Calculated properties

palladium indium telluride Pd2InTe (P21/c)
functional: r2SCAN
theoretical energy gap: 0.00 eV